Simulation summary

potassium perrhenate in I4_1/amd by r²SCAN+rVV10 -> ΔEf -2.02 eV atom⁻¹; vs measured: KReO4 (I41/a): formation enthalpy -1097 kJ/mol (298 K)
UXeF9 in P-1 by r²SCAN+D4 -> mass density 5.13 g/cm³, energy above the lowest-energy combination of other phases 90 meV per atom
LaCuSiS4 in Ama2 by HSE06 -> theoretical band gap 2.73 eV
lanthanum monoiodide in P-6m2 by r²SCAN+rVV10 -> ΔEf -1.25 eV atom⁻¹